formula  space group  case  theory  remark  mean electron mass [electron masses]
tetragonal ordered Sn0.5Si0.5O2  I-4  on the lattice of GeSiO4  r2SCAN  -  0.55
orthorhombic ordered W0.75Mo0.25O3  Pmm2  -  PBEsol  doubtful  0.23
orthorhombic AlB3N4  Imm2  at 6 GPa  PBE+D3  -  0.44
rhombohedral calcium chloride (CaCl2)  R-3m  on the lattice of CdCl2  r2SCAN+D3(BJ)-ATM  -  0.78
orthorhombic Al2AsGa2P3  Amm2  +5.4% shear strain between [001] and [010]  PBEsol+D3(BJ)  doubtful: the result may have an error that comes from the set-up or the analysis  0.31
trigonal Al2GaN6Sc3  P3m1  -  PBEsol  -  0.34
monoclinic GeN4Si2  Pm  -2.4% biaxial strain in the (100) plane  GFN1-xTB (tight binding)  -  1.16
K5AgSe3  P-62m  -  rSCAN  -  0.29